Simulation summary

[DFT (r2SCAN)] Ba2Sr3Ca2 [C2/m]: plasma frequency = 1.50 eV, rms Fermi velocity = 3.09 ×10⁵ m/s, resistivity times mean free path = 74.7 ×10⁻¹⁶ Ω m², lowest plasma frequency = 1.30 eV, highest plasma frequency = 1.64 eV, resistivity times mean free path along best axis = 62.5 ×10⁻¹⁶ Ω m²